Simulation summary

Calculations on MgCd4BeS3Te3 (Cm) with rSCAN (remark: doubtful: it includes the strain energy of another functional's geometry) yield a mixing energy relative to Cd5BeS3Te3 and Mg5BeS3Te3 in the Cm structure of 1.188 meV/atom.